F at the Σ7 (21-30)[0001] symmetric tilt grain boundary in hcp Ru (1.64 solute atoms per nm²) was studied in RPBE (remark: the same calculation in r2SCAN missed its lab check), where its E_seg at the most stable site (reference: most stable site in bulk Ru, negative = bound) equals -2.01 eV.